formula  space group  case  method  remark  result
Sr2CuGa3  Pmm2  -  SCAN  -  density of states N(E) averaged over approximately E_F ± 0.2 eV 0.629 states/eV per atom
WInO₄  Cmmm  +3% biaxial strain in the (001) plane  GGA-PBEsol  -  density of states N(E) averaged over approximately E_F ± 0.2 eV 0.218 states/eV per atom; energy relative to the unstrained structure 19.95 meV per atom; average in-plane normal stress (+ tensile, − compressive) 8.703 GPa
CoNi₅  P4/mmm  -  optB88-vdW  -  density of states N(E) averaged over approximately E_F ± 0.2 eV 1.428 states/eV per atom; spin polarization around the Fermi energy -76.23 %; maximum atom-resolved spin moment 1.675 Bohr magnetons
AuPd  I41/amd  on the lattice of AuCu  WC  -  density of states N(E) averaged over approximately E_F ± 0.2 eV 0.620 states/eV per atom; Fermi-surface average of v_F 4.378 10⁵ m/s
PtAg3  Pm-3m  +1% uniaxial strain along [001]  WC  -  density of states N(E) averaged over approximately E_F ± 0.2 eV 0.333 states/eV per atom; Fermi-surface average of v_F 8.612 10⁵ m/s; energy relative to the unstrained structure 0.114 meV per atom; uniaxial normal stress (compression negative) 0.638 GPa
Al₄AsTe₃  I4/mmm  -  r²SCAN  -  density of states N(E) averaged over approximately E_F ± 0.2 eV 0.304 states/eV per atom
Si4Ge3Sn  Cm  -1% biaxial strain in the (001) plane  r²SCAN  -  density of states N(E) averaged over approximately E_F ± 0.2 eV 0.015 states/eV per atom; energy relative to the unstrained structure 2.043 meV per atom; average in-plane normal stress (+ tensile, − compressive) -1.419 GPa
Y2OsAgC  P4/mmm  -  MS-PBEl  -  density of states N(E) averaged over approximately E_F ± 0.2 eV 0.424 states/eV per atom
Ti₂HfRh₃  P4/mmm  -  r2SCAN+SOC  -  density of states N(E) averaged over approximately E_F ± 0.2 eV 0.835 states/eV per atom
Si₃C  P3m1  -  SCAN  -  density of states N(E) averaged over approximately E_F ± 0.2 eV 0.176 states/eV per atom; Fermi-surface average of v_F 4.687 10⁵ m/s
ordered Pt₄Sn₀.₅Ge₀.₅  C2/m  -  BEEF-vdW  -  density of states N(E) averaged over approximately E_F ± 0.2 eV 0.548 states/eV per atom
YNiZn₄  R3m  on the lattice of YPdZn4  r²SCAN  -  density of states N(E) averaged over approximately E_F ± 0.2 eV 0.551 states/eV per atom
ScHfZnCd  P4mm  on the lattice of ScHfZnIn  r2SCAN+rVV10  -  density of states N(E) averaged over approximately E_F ± 0.2 eV 0.657 states/eV per atom; Fermi-surface average of v_F 3.662 10⁵ m/s
LaCu₂Ga₃  P6/mmm  -  r²SCAN  -  density of states N(E) averaged over approximately E_F ± 0.2 eV 0.282 states/eV per atom
Ca₃AgIn₂  P4/mmm  -  r²SCAN  doubtful  density of states N(E) averaged over approximately E_F ± 0.2 eV 0.479 states/eV per atom
LaLuS₂  R-3m  -  WC+SOC  -  density of states N(E) averaged over approximately E_F ± 0.2 eV 0.463 states/eV per atom; Fermi-surface average of v_F 6.045 10⁵ m/s